First-principles data

At the PET-MAD-S 1.6 (machine-learned potential) level, RbAg3Cl6 (space group Cmmm) (remark: without LO-TO splitting) shows a top zone-centre optical mode of 279 cm^-1.

At the PET-OMat-S (machine-learned potential) level, AgGe2As3 (space group Imm2) (remark: without LO-TO splitting) shows a top zone-centre optical mode of 254 cm^-1.

At the PBEsol level, Sc2YAlN4 (space group P4mm) (remark: without LO-TO splitting) shows a top zone-centre optical mode of 744 cm^-1.

According to PET-OMat-S (machine-learned potential), FePd6Co (space group P4/mmm) (remark: without LO-TO splitting) has a top zone-centre optical mode of 209 cm^-1.